BiRb2Cs4Sb [P-6m2] | r2SCAN shifted to the HSE06 gap+SOC | ordinary index n_o at 589 nm (E ⊥ c): 1.96 | RI at 589 nm (along c): 2.10
C4H6N10 [P21/c] | r2SCAN+rVV10 shifted to the HSE06 gap | principal refractive index at 589 nm (32° from a): 1.59 | RI at 589 nm (along b): 2.98 | refractive index at 47° from [001] at a wavelength of 589 nm: 3.05
TlMnF4·H2O [C2/c] | r2SCAN+U shifted to the HSE06 gap | 589 nm index of refraction with vibration direction nearly normal to (001): 1.64 | principal refractive index at 589 nm (3° from a): 1.68 | RI at 589 nm (along b): 1.71
VPb2Cl6 [R-3] | r2SCAN+U+rVV10 shifted to the HSE06 gap | ordinary index n_o at 589 nm (E ⊥ c): 2.12 | RI at 589 nm (along c): 2.08
Mn3NbP4O16 [P1] | r2SCAN+U shifted to the HSE06 gap | principal refractive index at 589 nm (43° from a): 1.90 | refractive index at 13° from [001] at a wavelength of 589 nm: 2.07 | n (λ = 589 nm, E at 41° to b): 2.21
Cr2MnKO8 [P-1] | r2SCAN+U shifted to the HSE06 gap | refractive index at 34° from [001] at a wavelength of 589 nm: 2.15 | principal refractive index at 589 nm (30° from a): 2.19 | principal refractive index at 589 nm approximately along b*: 2.32
orthorhombic TlBr | r2SCAN+rVV10 shifted to the HSE06 gap | refractive index n_a at 589 nm: 2.42 | RI at 589 nm (along b): 2.51 | RI at 589 nm (along c): 2.58 [observed: TlBr (CsCl type, Pm-3m): refractive index 2.384 (at 650 nm); TlBr (Pm-3m): refractive index 2.3 (at 750 nm)]
KNaPbS2 [C2/m] | r2SCAN+rVV10 shifted to the HSE06 gap | principal refractive index at 589 nm (41° from a): 2.24 | RI at 589 nm (along b): 2.38 | refractive index at 40° from [001] at a wavelength of 589 nm: 2.44
Ag2BaSiTeSe3 [P1] | r2SCAN+rVV10 shifted to the HSE06 gap | principal refractive index at 589 nm (39° from a): 2.76 | n (λ = 589 nm, E at 33° to b): 2.96 | refractive index at 48° from [001] at a wavelength of 589 nm: 3.05
TiNaKO3 [C2/c] | r2SCAN shifted to the HSE06 gap | refractive index n_a at 589 nm: 1.74 | refractive index n for 589 nm light polarised normal to (001): 1.84 | RI at 589 nm (along b): 1.86
PN4H8Cl [Pbcn] | r2SCAN+rVV10 shifted to the HSE06 gap | refractive index n_a at 589 nm: 1.57 | RI at 589 nm (along b): 1.64 | RI at 589 nm (along c): 1.65
TmYH2Br4 [P-6m2] | r2SCAN+rVV10 shifted to the HSE06 gap | ordinary index n_o at 589 nm (E ⊥ c): 2.17 | RI at 589 nm (along c): 2.09
BaPb2B2O6 [P-3] | r2SCAN+rVV10 shifted to the HSE06 gap | ordinary index n_o at 589 nm (E ⊥ c): 1.91 | RI at 589 nm (along c): 1.84
La3CdAlS7 [P63] | r2SCAN shifted to the HSE06 gap | ordinary index n_o at 589 nm (E ⊥ c): 2.62 | RI at 589 nm (along c): 2.61
SnLi2P2O7 [P-1] | r2SCAN shifted to the HSE06 gap | principal refractive index at 589 nm (24° from a): 1.75 | n (λ = 589 nm, E at 26° to b): 1.76 | refractive index at 37° from [001] at a wavelength of 589 nm: 1.77
GaYSr2S5 [Cmc2_1] | r2SCAN shifted to the HSE06 gap | refractive index n_a at 589 nm: 2.39 | RI at 589 nm (along b): 2.33 | RI at 589 nm (along c): 2.37
Hf3CdRb2O8 [R3m] | r2SCAN shifted to the HSE06 gap | ordinary index n_o at 589 nm (E ⊥ c): 1.87 | RI at 589 nm (along c): 1.73
Li2CeF6 [P-31m] | r2SCAN shifted to the HSE06 gap | ordinary index n_o at 589 nm (E ⊥ c): 1.59 | RI at 589 nm (along c): 1.61
MoTa2K3O9 [C2/m] | r2SCAN+U shifted to the HSE06 gap | principal refractive index at 589 nm (36° from a): 2.47 | refractive index at 37° from [001] at a wavelength of 589 nm: 2.49 | n (λ = 589 nm, E at 7° to b): 2.57
LaAs3O9 [Cmcm] | r2SCAN shifted to the HSE06 gap | refractive index n_a at 589 nm: 2.00 | RI at 589 nm (along b): 2.05 | RI at 589 nm (along c): 2.06
ScBaKF6 [P-31c] | r2SCAN shifted to the HSE06 gap | ordinary index n_o at 589 nm (E ⊥ c): 1.44 | RI at 589 nm (along c): 1.43
CaGeTe2 [Pm] | r2SCAN+rVV10 shifted to the HSE06 gap | RI at 589 nm (along b): 4.52 | refractive index at 42° from [001] at a wavelength of 589 nm: 4.00 | principal refractive index at 589 nm (44° from a): 4.42
MnZnMg6O8 [P4/mmm] | r2SCAN+U shifted to the HSE06 gap | ordinary index n_o at 589 nm (E ⊥ c): 1.82 | RI at 589 nm (along c): 1.80
C6H4Ag2N4 [P2_1/c] | r2SCAN+rVV10 shifted to the HSE06 gap | refractive index at 19° from [001] at a wavelength of 589 nm: 1.92 | RI at 589 nm (along b): 2.19 | principal refractive index at 589 nm (25° from a): 2.29